Simulation summary

According to HSE06 on r²SCAN geometries, InP (F-43m) with Cl on 3.12% of the P sites (6.1×10²⁰ cm⁻³) (periodic array of neutral dopants, at the undoped r2SCAN+rVV10 lattice, site symmetry m, no spin-orbit coupling) (remark: not checked against measurements; the host is distorted throughout the cell; one dopant per cell can't show mixed charge states) has a free-carrier-to-dopant ratio n_free/N_dop (carriers in host bands) of 0.00.